DFT results

Formula & Case & Method & Remark & Result \\
\hline
unsupported 6-cation-layer Hf0.5Zr0.5O2 (010) slab cleaved from the monoclinic P21/c phase & alternating Hf and Zr planes, 2 O adsorbed as peroxide on each surface per 27 Å² cell & LDA on r2SCAN+rVV10 geometries & not checked against measurements & surface energy (mean of both faces, relative to the crystal and free O2 at 0 K) 1.14 J/m^2; excess energy over the bulk monoclinic (P21/c) polymorph and free O2 molecules at 0 K 314.4 meV per cation; ΔE per O added as peroxide (from bare film + O2, ΔE < 0 favourable) -0.422 eV; absolute vacuum-level difference between the two surfaces 0.02 eV \\
a free-standing (101) film of 5 cation layers cut from tetragonal (P42/nmc) HfO2 & indexed on a 3.6 × 3.6 × 5.2 Å cell, at +1.5% biaxial strain, bare & LDA on r2SCAN+rVV10 geometries & not checked against measurements; it may have no barrier to the lower form; only metastable & surface energy (mean of both faces, relative to the equally strained crystal) 1.52 J/m^2; energy relative to the unstrained bulk monoclinic (P21/c) phase 574.9 meV per cation; absolute vacuum-level difference between the two surfaces 0.02 eV \\
free-standing ZrO2 slab (parent phase: polar orthorhombic Pca21, orientation: (010), cation layers: 6) & [001] polar axis, added O coverage of 2 per 27 Å² on each face, bound as peroxide & one-shot HSE06 on r2SCAN+rVV10 orbitals and geometries & not checked against measurements & surface energy (mean of both faces, relative to the crystal and free O2 at 0 K) 2.07 J/m^2; excess energy over the bulk monoclinic (P21/c) polymorph and free O2 molecules at 0 K 639.2 meV per cation; energy of the uncleaved crystal above the bulk monoclinic phase (space group P21/c) 62.4 meV per cation; ΔE per O added as peroxide (from bare film + O2, ΔE < 0 favourable) 0.268 eV; ionisation energy change ΔIE from the bare film (bulk band-edge reference, two-face average) 1.66 eV \\